- LiTi2O2 in R-3m: r2SCAN formation energy -2.34 eV/atom
- GdLaI5Br in P1: r2SCAN formation energy -1.76 eV/atom
- AlCuTe2 in Pna2_1: r2SCAN formation energy -0.42 eV/atom
- Y2CaSe4 in C2/m: HSEsol formation energy -2.20 eV/atom
- C3H3S2I in Cmcm: r2SCAN+D4 formation energy 0.06 eV/atom
- In2YNaF6 in Fm-3m: PBE formation energy -2.80 eV/atom
- ThP2O7 in P21/m: r2SCAN+rVV10 formation energy -2.98 eV/atom
- Bi2CaO4Br in P4/mmm: r2SCAN formation energy -1.67 eV/atom
- Th3N4 in R-3m: PBE formation energy -1.58 eV/atom; vs observed: formation enthalpy = -310 kcal/mol, or -1.92 eV/atom (298 K)
- Tl2CuF4 in P21/c: r2SCAN formation energy -1.89 eV/atom
- Ge3Mo4Se11 in P3: r2SCAN+D4 formation energy -0.54 eV/atom
- Co2OI2 in I4/mmm: r2SCAN+U+rVV10 formation energy -0.54 eV/atom
- HfTeO5 in P-1: r2SCAN+D3 formation energy -2.23 eV/atom
- In2Lu4O9 in Pmm2: HSE06 formation energy -2.81 eV/atom
- Ga2CaGe2 in I4/mmm: r2SCAN formation energy -0.22 eV/atom
- Cd2LiCsTe3 in Pmm2: r2SCAN formation energy -0.87 eV/atom
- PdNa2Se2 in Cmc2_1: r2SCAN formation energy -0.95 eV/atom
- MnNpF6 in Fm-3m: r2SCAN+U formation energy -3.59 eV/atom
- GaCsTe2 in C2/c: PBE formation energy -0.74 eV/atom
- VEuO3 in Pnma: r2SCAN formation energy -3.09 eV/atom
- KNaPt2Te4 in Cm: PBE formation energy -0.56 eV/atom
- N2S3As2F12 in C2: r2SCAN+D4 formation energy -1.59 eV/atom
- Al8Ag9Ca2 in R-3m: r2SCAN formation energy -0.19 eV/atom
- Pb10Pd2Cs5 in Amm2, nonmagnetic calculation: r2SCAN+rVV10 formation energy -0.27 eV/atom